{"formula": "Ba2CdWO6", "sg": "C2/m", "xc": "a calculation of effective masses (r2SCAN on HSE06's structure, without spin-orbit coupling)", "average effective mass of holes with the r²SCAN functional [m_e]": 1.00, "DOS effective mass of electrons m_de [m_e]": 3.13, "m*_e along the lightest axis [m_e]": 1.86, "electron effective mass in the heaviest direction [m_e]": 2.20, "CB to CB+1 separation ΔE at the CBM k-point [eV]": 0.53, "valence-band DOS effective mass [m_e]": 6.92}
{"formula": "Pd4AuTl3Se2", "sg": "I4/mmm", "xc": "DFT-r2SCAN", "electrical resistivity of a square nanowire 8 nm wide at 300 K (r2SCAN) [uOhm cm]": 104.6}
{"formula": "SiH2", "sg": "Pnma", "xc": "the Bethe-Salpeter equation (on r2SCAN's bands)", "BSE binding energy of the lowest singlet exciton [eV]": 0.753, "first bright exciton energy above S_1 [meV]": 7, "total oscillator strength f_tot of the first bright exciton [per nm³]": 10.48, "oscillator strength of the first bright exciton along its strongest polarization direction [per nm³]": 31.4, "singlet–triplet energy gap ΔE_ST [meV]": 295.8}
{"formula": "Na2Li4Br3Cl3", "sg": "P1", "xc": "DFT-r2SCAN", "max. k_t² [%]": 22.8, "maximum longitudinal piezoelectric strain coefficient [pC/N]": 61.9, "maximum longitudinal piezoelectric stress coefficient [C/m²]": 0.61, "largest thin-film transverse piezoelectric coefficient e31,f [C/m²]": 0.67, "piezoelectric voltage coefficient g_33 along the direction of its maximum [mV m/N]": 598.7, "maximum piezoelectric energy-harvesting FOM (e31,f)²/(ε_0ε_r) [GPa]": 6.2}
{"formula": "Li2CaGe2", "sg": "R-3m", "xc": "isotropic Eliashberg theory in PBEsol", "isotropic Migdal–Eliashberg critical temperature [K]": 0.0}
{"formula": "zircon-type NbBO4", "xc": "DFT-r2SCAN", "high-frequency dielectric constant ε_∞": 5.47, "wavenumber of the softest optical phonon [1/cm]": 150, "ω_max(Γ) with LO–TO splitting [1/cm]": 1143, "total hyperbolic bandwidth [1/cm]": 419, "ω_min of the polar optical modes [1/cm]": 311}
{"formula": "MgSeS", "sg": "Pmn21", "xc": "r2SCAN+rVV10", "crystal density [g/cm3]": 3.56, "signed distance to the hull of all other phases (positive above) [meV per atom]": 115, "cohesive energy (E_coh) [eV atom⁻¹]": 3.55}
{"formula": "W2MoTe2Se4", "sg": "Amm2", "xc": "r2SCAN+D4, averaged at 300 K", "mean hole effective mass m_h* [m_e]": 1.15}